DFT-r2SCAN gives hexagonal Yb₂Cu₄As₃ (P-62m) a normalized first moment of the occupied As 4s projected density of states about E_F of -11.83 eV, a 4p orbital population per As atom (occupied states) of 4.0 and a normalized first moment of the occupied As 4p projected density of states about E_F of -3.85 eV.
r2SCAN+rVV10 gives trigonal RbAcAu₂Sb₂ (P-3m1) a normalized first moment of the occupied Au 5d projected density of states about E_F of -4.96 eV, a 5s orbital population per Sb atom (occupied states) of 1.6, a normalized first moment of the occupied Sb 5s projected density of states about E_F of -9.56 eV, a 5p orbital population per Sb atom (occupied states) of 3.9 and a normalized first moment of the occupied Sb 5p projected density of states about E_F of -2.73 eV.
r2SCAN+rVV10 gives La6GeAs2Se3 (C2/m) a normalized first moment of the occupied Se 4p projected density of states about E_F of -4.09 eV.
r2SCAN+rVV10 predicts that Sn2SbSe (P4/mmm) has a normalized first moment of the occupied Sb 5p projected density of states about E_F of -3.28 eV, a 4p orbital population per Se atom (occupied states) of 4.5 and a normalized first moment of the occupied Se 4p projected density of states about E_F of -3.36 eV.
r2SCAN+rVV10 predicts that monoclinic La₆GeSb₂Se₃ (C2/m) has a normalized first moment of the occupied Ge 4p projected density of states about E_F of -1.32 eV, a 5s orbital population per Sb atom (occupied states) of 1.5, a normalized first moment of the occupied Sb 5s projected density of states about E_F of -9.14 eV, a 5p orbital population per Sb atom (occupied states) of 3.7, a normalized first moment of the occupied Sb 5p projected density of states about E_F of -2.29 eV and a 4p orbital population per Se atom (occupied states) of 4.5.
DFT-r2SCAN gives rhombohedral Sn₂PSe (R-3m) a normalized first moment of the occupied Se 4p projected density of states about E_F of -3.39 eV.
DFT-r2SCAN predicts that ZrGeAs (Pnma) has a normalized first moment of the occupied As 4s projected density of states about E_F of -10.96 eV, a 4p orbital population per As atom (occupied states) of 3.6 and a normalized first moment of the occupied As 4p projected density of states about E_F of -2.99 eV.
r2SCAN+rVV10 predicts that monoclinic PdSbSe₄ (C2/m) has a normalized first moment of the occupied Se 4p projected density of states about E_F of -3.40 eV.
r2SCAN+rVV10 gives monoclinic La₄GeAs₂Se (P2/m) a normalized first moment of the occupied Ge 4p projected density of states about E_F of -0.85 eV, a 4s orbital population per As atom (occupied states) of 1.5, a normalized first moment of the occupied As 4s projected density of states about E_F of -9.94 eV, a 4p orbital population per As atom (occupied states) of 3.8, a normalized first moment of the occupied As 4p projected density of states about E_F of -1.99 eV and a 4p orbital population per Se atom (occupied states) of 4.6.
r2SCAN+rVV10 predicts that GeNbTe6 (C2/m) has a normalized first moment of the occupied Te 5s projected density of states about E_F of -11.64 eV, a 5p orbital population per Te atom (occupied states) of 4.1 and a normalized first moment of the occupied Te 5p projected density of states about E_F of -3.38 eV.
r2SCAN+rVV10 gives orthorhombic SrGaAs (Pnma) a normalized first moment of the occupied As 4p projected density of states about E_F of -2.69 eV.
r2SCAN+rVV10 predicts that monoclinic La₆Sb₃AsSe₂ (C2/m) has a normalized first moment of the occupied Sb 5p projected density of states about E_F of -2.24 eV, a 4s orbital population per As atom (occupied states) of 1.5, a normalized first moment of the occupied As 4s projected density of states about E_F of -10.49 eV, a 4p orbital population per As atom (occupied states) of 3.8, a normalized first moment of the occupied As 4p projected density of states about E_F of -2.52 eV and a 4p orbital population per Se atom (occupied states) of 4.5.
r2SCAN+rVV10 predicts that Ag3Bi2GeTe6 (C2/m) has a normalized first moment of the occupied Ge 4s projected density of states about E_F of -7.47 eV, a 4p orbital population per Ge atom (occupied states) of 2.2, a 5s orbital population per Te atom (occupied states) of 1.8, a normalized first moment of the occupied Te 5s projected density of states about E_F of -11.15 eV, a 5p orbital population per Te atom (occupied states) of 4.4 and a normalized first moment of the occupied Te 5p projected density of states about E_F of -2.74 eV.
r2SCAN+rVV10 gives rhombohedral La₈SnSb₃Te₄ (R-3m) a normalized first moment of the occupied Sn 5p projected density of states about E_F of -1.37 eV, a 5s orbital population per Sb atom (occupied states) of 1.5, a normalized first moment of the occupied Sb 5s projected density of states about E_F of -9.23 eV, a 5p orbital population per Sb atom (occupied states) of 3.7, a normalized first moment of the occupied Sb 5p projected density of states about E_F of -2.37 eV and a 5s orbital population per Te atom (occupied states) of 1.6.
DFT-r2SCAN gives hexagonal Sc₄CuC₂Sb (P-6m2) a normalized first moment of the occupied Sb 5s projected density of states about E_F of -9.65 eV, a 5p orbital population per Sb atom (occupied states) of 3.6 and a normalized first moment of the occupied Sb 5p projected density of states about E_F of -3.17 eV.
DFT-r2SCAN predicts that tetragonal LaNiCuAs₂ (I-4m2) has a normalized first moment of the occupied Cu 3d projected density of states about E_F of -3.60 eV, a 4s orbital population per As atom (occupied states) of 1.6, a normalized first moment of the occupied As 4s projected density of states about E_F of -11.69 eV, a 4p orbital population per As atom (occupied states) of 3.8 and a normalized first moment of the occupied As 4p projected density of states about E_F of -3.92 eV.